Calculated properties

1. aminated monoclinic HfO2(001), with 3.8 bridging NH2 and 3.8 bridging OH per nm², surface Hf atom (bonded to 5 O and N, and to O of the adsorbate; 1.2 Å below the adsorbate-free surface's top heavy atom) beside intact adsorbed iPrOH, coverage 0.95 per nm²: HSE06 ΔSCF on r2SCAN+rVV10 geometries (remark: its lab check passed, but had no case like this; the surface is metastable, as it has a lower form; less sure for a transition metal in a compound) Hf 4f7/2 core-level shift with respect to the substrate line -0.14 eV
2. Ir(111) (clean surface), Hf atom (bonded to 4 N, and to 2 Ir of the surface) of intact adsorbed Hf(NEtMe)4, adsorbed at an areal density of 0.63/nm²: RPBE ΔSCF on r2SCAN+rVV10 geometries (remark: not checked against measurements; less sure for a transition metal in a compound) core-level Hf 4f7/2 binding-energy shift (relative to Hf bonded to 4 N in gaseous Hf(NEtMe)4, after adding the adsorbate-free surface's work function) 0.52 eV
3. bare α-quartz SiO2(0001), closed by siloxane bridges, Hf atom (in C9H24HfN3; bonded to 3 N, and to O of the surface) of the adsorbed product of the step Hf(NEtMe)4 → Hf(NEtMe)3* + NEtMe*, coverage 0.70 per nm²: HSE06 ΔSCF on r2SCAN+rVV10 geometries (remark: not checked against measurements; the product may have lower forms; less sure for a transition metal in a compound) shift in Hf 4f7/2 binding energy from that of Hf with 4 N nearest neighbours in Hf(NEtMe)4 vapour 0.55 eV
4. hydroxylated α-Al2O3 (0001) facet with bridge-bonded OH at a surface concentration of 15.3/nm², Hf atom (in C9H24HfN3; bonded to 3 N, and to 3 O of the surface) of the adsorbed product of the step O-H* + Hf(NEtMe)4 → O-Hf(NEtMe)3* + HNEtMe, adsorbed at an areal density of 0.73/nm²: PBEsol ΔSCF on r2SCAN+rVV10 geometries (remark: not checked against measurements; the product may have lower forms; less sure for a transition metal in a compound) shift in Hf 4f7/2 binding energy from that of Hf with 4 N nearest neighbours in Hf(NEtMe)4 vapour -0.81 eV
5. amorphous Si3N4 slab with 4.3 F/nm² and 4.3 NH/nm² on its surface, Hf atom (bonded to 4 N, and to N of the surface) of intact adsorbed Hf(NMe2)4, adsorbed at an areal density of 0.86/nm²: HSE06 ΔSCF on r2SCAN+rVV10 geometries (remark: not checked against measurements; one small patch, and a learned potential made the glass; the surface is metastable, as it has a lower form; less sure for a transition metal in a compound) ΔE_b(Hf 4f7/2) with respect to Hf with 4 N nearest neighbors in gaseous Hf[N(CH3)2]4 0.53 eV
6. (2×1)-reconstructed Si(100) surface with one Si–OH and one Si–H per dimer, all Si–OH on the same side of the row, Hf atom (bonded to 4 N, and to O of the surface) of intact adsorbed Hf(NEtMe)4, adsorbed at an areal density of 0.42/nm²: HSE06 ΔSCF on r2SCAN+rVV10 geometries (remark: not checked against measurements; the surface is metastable, as it has a lower form; at best metastable, as a reacted form is lower; less sure for a transition metal in a compound) shift in Hf 4f7/2 binding energy from that of Hf with 4 N nearest neighbours in Hf(NEtMe)4 vapour -0.19 eV
7. a-Si2N2O whose surface holds 1.7 NH2, 3.4 OH and 3.4 NH per nm², Hf atom (bonded to 4 F, and to 2 N of the surface) of intact adsorbed HfF4, adsorbed at an areal density of 0.85/nm²: r2SCAN ΔSCF on r2SCAN+rVV10 geometries (remark: not checked against measurements; one small patch, and a learned potential made the glass; the surface is metastable, as it has a lower form; less sure for a transition metal in a compound) Hf 4f7/2 XPS peak shift in binding energy, referenced to Hf with 4 bonded F neighbours in HfF4 vapour -2.93 eV, initial-state part of BE(Hf 4f7/2) − BE(4f7/2 of Hf bonded to 4 F in HfF4 gas) -1.52 eV, core-hole screening part of the Hf 4f7/2 CLS relative to Hf coordinated to 4 F in an isolated HfF4 molecule -1.41 eV
8. bare bixbyite In2O3(111), Hf atom (bonded to 3 N and 5 C, and to O of the surface) of intact adsorbed HfCp(NMe2)3, coverage 0.56 per nm²: HSE06 ΔSCF on r2SCAN+rVV10 geometries (remark: not checked against measurements; at best metastable, as a reacted form is lower; less sure for a transition metal in a compound) Hf 4f7/2 BE shift vs. Hf bound to 3 N and 5 C in CpHf(NMe2)3 vapor 1.11 eV
9. Pt(111) (clean surface), Hf atom (bonded to 4 N, and to 2 Pt of the surface) of intact adsorbed Hf(NMe2)4, adsorbed at an areal density of 0.94/nm²: r2SCAN ΔSCF on r2SCAN+rVV10 geometries (remark: not checked against measurements; less sure for a transition metal in a compound) ΔBE(Hf 4f7/2) + Φ(adsorbate-free surface), relative to Hf coordinated to 4 N in gaseous Hf(NMe2)4 0.77 eV, initial-state part of the Hf 4f7/2 shift (relative to Hf bonded to 4 N in gaseous Hf(NMe2)4, after adding the adsorbate-free surface's work function) 2.72 eV, final-state (screening) part of the Hf 4f7/2 shift (relative to Hf bonded to 4 N in gaseous Hf(NMe2)4, after adding the adsorbate-free surface's work function) -1.95 eV
10. bare InAs(110), Hf atom (in Cl3Hf; bonded to 3 Cl, and to As of the surface) of the adsorbed product of the step HfCl4 → HfCl3* + Cl*, coverage 0.64 per nm²: PBEsol ΔSCF on r2SCAN+rVV10 geometries (remark: not checked against measurements; the product may have lower forms; less sure, as electrons probably drifted into a level that the hole pulls down; less sure for a transition metal in a compound) Hf 4f7/2 XPS peak shift in binding energy, referenced to Hf with 4 bonded Cl neighbours in HfCl4 vapour -2.41 eV